DFT results

TlNdP₂S₇ (P2₁/c, monoclinic), (100) face, top layer Tl, then 2 S, from the bulk band edges | r²SCAN+rVV10 (remark: 4f levels left out) | ionization potential (IP) 6.09 eV
Sc₃WO₇ (C222₁, orthorhombic), (001) face, top layer 2 O, then ScW and, on the other side, top layer Sc₂O₃, then 2 O | r²SCAN+U | average surface energy 1.15 J/m2 | energy of occupied surface states above the valence band maximum 0.34 eV | tensile surface stress averaged over both faces and all in-plane directions 1.2 N/m
Cu₂Al₂Te₃Se (C2, monoclinic), (001) face, top layer Te, then Al, from the bulk band edges | DFT-HSE06 | conduction band minimum below the vacuum level 3.50 eV
Cu₂MgSiSe₃S (Pmn2₁, orthorhombic), configurationally random alloy | DFT-r2SCAN | mean nearest-neighbor Cu–Se bond distance 2.42 Å | mean nearest-neighbor Cu–S bond distance 2.29 Å | mean nearest-neighbor Mg–Se bond distance 2.58 Å | mean nearest-neighbor Mg–S bond distance 2.49 Å | mean nearest-neighbor Si–Se bond distance 2.29 Å | mean nearest-neighbor Si–S bond distance 2.16 Å
Ga₂TeSe₂ (I4₁md, tetragonal), antisite Te on the Ga sublattice | r²SCAN+rVV10 with HSE06 band edges (remark: further charges may be stable; From another starting structure this defect rearranged the whole cell, so a lower form exists, its energies are upper limits, and its levels may be wrong) | unpaired-spin count for q = +1 0.00 | unpaired-spin count for q = 0 1 | unpaired-spin count for q = -1 0.00 | unpaired-spin count for q = -3 0.00
BaAg₂SnSe₂S₂ (C2, monoclinic), (100) face, top layer Ag, then SeS, from the bulk band edges | DFT-HSE06 | conduction band minimum below the vacuum level 3.89 eV
monoclinic HfO2 (P21/c), In on Hf's site next to Si on Hf's site | DFT-r2SCAN (remark: some electrons of In_Hf–Si_Hf(-2) may be the host's own) | charge-state transition level (-1/-2) referenced to the VBM 4.09 eV
Ta₃VO₈ (Cm, monoclinic), (010) face, top layer Ta₃VO₈, then Ta₃VO₈ | DFT-r2SCAN | average surface energy 0.98 J/m2 | tensile surface stress averaged over both faces and all in-plane directions 0.9 N/m
SiSe2 (P21/c) | DFT-HSE06 | computed single-layer band gap 3.54 eV
tetragonal W₅Si₃, Sb as a dilute alloying solute | DFT-r2SCAN (remark: it replaces Si) | solution energy E_sol at solute saturation 2.57 eV | ΔV on adding the solute 8.6 Å³ per solute atom
Ta₂O₅ (Cm, monoclinic), Cl dopant on an O site, 2a position with (x, y, z) = (0.59, 0, 0.37) | r²SCAN with HSE06 band edges (remark: further charges may be stable) | charge-state transition level (+1/0) referenced to the VBM 4.03 eV | charge-state transition level (+1/0) under the CBM 0.61 eV
monoclinic Ga₂O₃, pair made of a N dopant on an O site and a S dopant on an O site | DFT-HSE06 (remark: N_O–S_O(+5) may not be converged; the host may rearrange around N_O–S_O(+5)) | charge-state transition level (+5/+3) referenced to the VBM 0.97 eV | charge-state transition level (+5/+3) under the CBM 3.21 eV
NiPt (R-3m, rhombohedral), (0001) face, top layer Pt, then Ni | DFT-r2SCAN | E_vac − EF 5.10 eV
YCrO₄F (C2/m, monoclinic), (110) face, top layer half a plane of O, then half a plane of O and Cr | DFT-r2SCAN | surface energy σ 0.68 J/m2
BaZr(BO₃)₂ (R-3, rhombohedral), Er dopant on a Ba site | r²SCAN with HSE06 band edges | PL band width W(300 K) for hole capture by the 0 state 0.80 eV
Sr(BF₄)₃ (P6₃/m, hexagonal), (10-10) face, top layer half a plane of F, then half a plane of F and B | DFT-r2SCAN (remark: The work function lies outside the usual range, so it may be wrong) | surface energy σ 0.10 J/m2
SrRuO₃ (C222₁, orthorhombic), (001) face, top layer O, then Ru | DFT-r2SCAN | E_vac − EF 5.47 eV [experiment: SrRuO3 (perovskite, Pnma): work function 5.2 eV]
delta-SrSiO₃, La dopant on a Sr site, Wyckoff position 2i (0.24, 0.25, 1.0), at the chemical potential limit that most favours the defect | r²SCAN with HSE06 band edges (remark: further charges may be stable) | defect formation energy E^f for a mid-gap Fermi level -1.02 eV
InN0.933P0.067 (P63mc), random alloy | DFT-HSE06 | computed band gap Eg 0.48 eV
LiB₁₃C₂ (Imma, orthorhombic), H interstitial, at the chemical potential limit most favorable to the defect | r²SCAN with HSE06 band edges | defect formation energy at the valence band maximum (q = +1) -0.11 eV | defect formation energy at the valence band maximum (q = -1) 2.54 eV
cubic Y₂O₃ (Ia-3, cubic), pair made of a Ge dopant on an Y site and a Ge dopant on an Y site | DFT-HSE06 | total magnetic moment in charge state +2 0 μ_B | total magnetic moment in charge state 0 0 μ_B | total magnetic moment in charge state -2 0 μ_B
TiTa₃O₆ (R-3, rhombohedral), (11-20) face, top layer O, then O (out of TaO₂), TaO (out of TaO₂) and TaO, from the bulk band edges | DFT-HSE06 | conduction band minimum below the vacuum level 4.21 eV
Bi₁₀Mo₃O₂₄ (C2, monoclinic), H interstitial | r²SCAN with HSE06 band edges | unpaired-spin count for q = +1 0.00 | unpaired-spin count for q = 0 1 | unpaired-spin count for q = -1 0.00
B27 YCu, (102) face, top layer 2 Cu, then Y | DFT-r2SCAN | surface energy σ 1.20 J/m2
CuBeGaSe₃ (Cm, monoclinic), antisite Cu on the Ga sublattice, at the chemical potential limit most favorable to the defect | r²SCAN with HSE06 band edges (remark: further charges may be stable) | defect formation energy E^f for a mid-gap Fermi level -0.36 eV
NaGa(NH₂)₄ (P2₁/c, monoclinic) | r²SCAN+rVV10 | energy of exfoliation 11.0 meV Å⁻² | exfoliation energy 16 meV atom⁻¹ | exfoliation energy of the unrelaxed monolayer 16.9 meV Å⁻² | ionization potential of the 2D sheet 5.09 eV
ThOSe (P4/nmm, tetragonal), H interstitial | DFT-HSE06 | charge-state transition level (+1/-1) referenced to the VBM 1.31 eV | charge-state transition level (+1/-1) under the CBM 0.30 eV
orthorhombic PbZrO₃, hole self-trapping | DFT-r2SCAN | polaron self-trapping energy 0.29 eV | level position above the VBM 1.22 eV | lattice distortion energy 0.93 eV
SrPtSi (P2₁3, cubic), neutral vacant Sr site, Sr-rich limit | DFT-r2SCAN | unrelaxed defect formation energy 3.58 eV | change in net magnetic moment 0.0 μ_B
rock salt LaP (Fm-3m, cubic), (111) face, top layer half a plane of P, then La | r²SCAN+rVV10 | surface energy σ 1.74 J/m2
hexagonal GaN, pair made of a Li dopant on a Ga site and a Zn dopant on a Ga site | DFT-HSE06 (remark: the host may rearrange around Li_Ga–Zn_Ga(+1); a lower state of Li_Ga–Zn_Ga(+1) may be missing) | complex binding energy (positive if bound) for EF at the VBM 1.49 eV
Mg₁₃Ir₃ (R-3c, rhombohedral), (10-11) face, top layer Mg, then Mg₂Ir | DFT-r2SCAN | E_vac − EF 3.54 eV